When a sheet of SnGeTe3Se is calculated with r2SCAN, the average distance from each atom to its closest neighbor is 2.763 Å, the vertical distance between the top and bottom atoms is 3.577 Å, the unit-cell parameter a is 7.800 Å, the lattice constant b is 13.64 Å, the average distance from Se to its 3 nearest neighbors is 2.678 Å and the average distance from Te to its 3 nearest neighbors is 2.873 Å. We ran PBEsol on a (001) film of indium (In) (about 13 Å thick, with Zn for the outermost In) and found that its average distance from each atom to its closest neighbor is 2.881 Å, its vertical distance between the top and bottom atoms is 8.858 Å and its minimum distance d_min from a substitution site to any atom in the rest of the slab is 2.860 Å. When a sheet of BiSbTe3 (P2/m) (1 layer) is calculated with PBE+D3(BJ), the average distance from each atom to its closest neighbor is 3.037 Å, the vertical distance between the top and bottom atoms is 7.531 Å, the unit-cell parameter a is 4.292 Å and the lattice constant b is 7.455 Å. We ran PBEsol on the (010) surface of barium selenite (BaSeO3) (P2_1/m) (11.3 Å film) and found that its average distance from each atom to its closest neighbor is 1.899 Å, its height difference between the highest and lowest nuclei in the film is 10.82 Å and its shortest interatomic distance is 1.689 Å. We ran PBE+D3(BJ) on a sheet of tetragonal tin monoxide (2 layers) and found that its average distance from each atom to its closest neighbor is 2.244 Å, its vertical distance between the top and bottom atoms is 7.157 Å and its mean layer spacing is 4.813 Å. When a sheet of ordered SnS1.5Se0.5 (Pm) (3 layers) is calculated with PBE+D3(BJ), the average distance from each atom to its closest neighbor is 2.608 Å, the vertical distance between the top and bottom atoms is 14.94 Å and the mean layer spacing is 5.917 Å. When the (110) surface of TiLiO2 (P4/mmm) (10.5 Å film) is calculated with PBE, the average distance from each atom to its closest neighbor is 1.989 Å, the height difference between the highest and lowest nuclei in the film is 8.518 Å and the shortest interatomic distance is 1.981 Å. We ran PBEsol on the (010) surface of iron arsenic sulfide (FeAsS) (P2_1/c) (11.2 Å film) (remark: doubtful) and found that its average distance from each atom to its closest neighbor is 2.194 Å, its height difference between the highest and lowest nuclei in the film is 9.941 Å and its shortest interatomic distance is 2.076 Å. When the (11-20) surface of ordered Cd0.5Mg0.5S0.5Se0.5 (P3m1) (6.3 Å film) is calculated with PBEsol, the average distance from each atom to its closest neighbor is 2.454 Å, the height difference between the highest and lowest nuclei in the film is 4.517 Å and the shortest interatomic distance is 2.373 Å. When a sheet of ordered SnPtSe2.5S1.5 is calculated with LDA, the average distance from each atom to its closest neighbor is 2.458 Å, the vertical distance between the top and bottom atoms is 3.069 Å, the unit-cell parameter a is 7.333 Å, the lattice constant b is 12.65 Å, the average distance from S to its 3 nearest neighbors is 2.443 Å and the average distance from Se to its 3 nearest neighbors is 2.600 Å. When the (010) surface of B4N3P (Cm) (6.8 Å film) is calculated with PBEsol, the average distance from each atom to its closest neighbor is 1.564 Å, the height difference between the highest and lowest nuclei in the film is 6.476 Å and the shortest interatomic distance is 1.427 Å. We ran PBE on the (110) surface of Cu2AgCo (P4/mmm) (7.6 Å film) and found that its average distance from each atom to its closest neighbor is 2.500 Å, its height difference between the highest and lowest nuclei in the film is 6.233 Å and its shortest interatomic distance is 2.399 Å. When the (11-20) surface of Al2NP (R3m) (5.2 Å film) is calculated with PBE, the average distance from each atom to its closest neighbor is 1.978 Å, the height difference between the highest and lowest nuclei in the film is 4.338 Å and the shortest interatomic distance is 1.816 Å. We ran PBE on the (11-20) surface of YLuAsBi (R3m) (8.4 Å film) and found that its average distance from each atom to its closest neighbor is 2.857 Å, its height difference between the highest and lowest nuclei in the film is 7.056 Å and its shortest interatomic distance is 2.765 Å. We ran PBE on the (100) surface of In3Ga2PAs4 (Imm2) (6.3 Å film) and found that its average distance from each atom to its closest neighbor is 2.550 Å, its height difference between the highest and lowest nuclei in the film is 4.884 Å and its shortest interatomic distance is 2.388 Å. When the (100) surface of ordered Ta0.25Nb0.75N (Imm2) (4.4 Å film) is calculated with PBEsol, the average distance from each atom to its closest neighbor is 2.025 Å, the height difference between the highest and lowest nuclei in the film is 2.931 Å and the shortest interatomic distance is 1.977 Å. When the (11-20) surface of ordered Cd0.4Hg0.2Zn0.4S (R3m) (4.0 Å film) is calculated with r2SCAN, the average distance from each atom to its closest neighbor is 2.348 Å, the height difference between the highest and lowest nuclei in the film is 2.609 Å and the shortest interatomic distance is 2.241 Å. When the (010) surface of silver sulfide (Ag2S) (Cmcm) (10.4 Å film) is calculated with r2SCAN, the average distance from each atom to its closest neighbor is 2.415 Å, the height difference between the highest and lowest nuclei in the film is 10.23 Å and the shortest interatomic distance is 2.377 Å. When the (0001) surface of Al3Lu (P6_3/mmc) (9.2 Å film) is calculated with r2SCAN, the average distance from each atom to its closest neighbor is 2.820 Å, the height difference between the highest and lowest nuclei in the film is 6.982 Å and the shortest interatomic distance is 2.710 Å. We ran PBEsol on the (11-20) surface of ordered In0.6Al0.4P (R3m) (4.0 Å film) and found that its average distance from each atom to its closest neighbor is 2.392 Å, its height difference between the highest and lowest nuclei in the film is 2.677 Å and its shortest interatomic distance is 2.293 Å. We ran PBE on the (001) surface of CrB-type vanadium monoboride (Cmcm) (8.9 Å film) and found that its average distance from each atom to its closest neighbor is 1.977 Å, its height difference between the highest and lowest nuclei in the film is 7.320 Å and its shortest interatomic distance is 1.742 Å. When a (11-20) film of ordered Mg0.5Zn0.5O (about 8 Å thick ({110} on the underlying cubic axes), with Hg for the outermost Zn) is calculated with PBEsol, the average distance from each atom to its closest neighbor is 1.918 Å, the vertical distance between the top and bottom atoms is 6.875 Å and the minimum distance d_min from a substitution site to any atom in the rest of the slab is 1.968 Å. When the (10-10) surface of NbMnAs2 (P-3m1) (9.3 Å film) is calculated with PBE, the average distance from each atom to its closest neighbor is 2.505 Å, the height difference between the highest and lowest nuclei in the film is 8.441 Å and the shortest interatomic distance is 2.447 Å. We ran rVV10 on a sheet of boron arsenide (BAs) (Fmm2) (3 layers) and found that its average distance from each atom to its closest neighbor is 1.968 Å.